DFT results

r2SCAN shifted to the HSE06 gap run on orthorhombic La₃AsO₇ (Cmcm, #63) finished: zero-frequency electronic refractive index = 2.01, high-frequency dielectric constant = 4.03, optical constant n at 589 nm = 2.05, Δn(λ → ∞) = 0.037, birefringence at 589 nm = 0.043, Abbe number (ν_d) = 37